formula & symmetry & functional & result \\
\hline
YIrAl4 & Pmma & r2SCAN & Y-site V$_{zz}$ 6.12 ×10²¹ V/m²; asymmetry parameter η of the Y EFG tensor 0.90 \\
VPd5Al & P4/mmm & r2SCAN & V-site V$_{zz}$ -0.83 ×10²¹ V/m²; asymmetry parameter η of the V EFG tensor 0.00; modulus of the vanadium nuclear quadrupole coupling e²Qq/h 1.05 MHz; highest V NQR frequency 0.225 MHz; Al-site V$_{zz}$ -0.54 ×10²¹ V/m²; asymmetry parameter η of the Al EFG tensor 0.00 \\